{"compound": "activated complex of the gas-phase reaction in which SiH2Cl2 silylates IrCl(CO)3 to yield Ir(SiHCl2)(CO)3 and HCl", "system": "singlet path, step 1 of 2", "method": "ωB97X-D3(BJ)", "d(Ir–Cl) for the bond broken by the reaction [angstrom]": 2.37, "iridium-chlorine bond order from Mayer analysis for the bond that the reaction breaks": 0.71, "d(H–Si) for the bond broken by the reaction [angstrom]": 1.54, "hydrogen-silicon bond order from Mayer analysis for the bond that the reaction breaks": 0.81, "r_Ir–Si (bond formed during the reaction) [angstrom]": 2.85, "iridium-silicon bond order from Mayer analysis for the bond that the reaction forms": 0.14}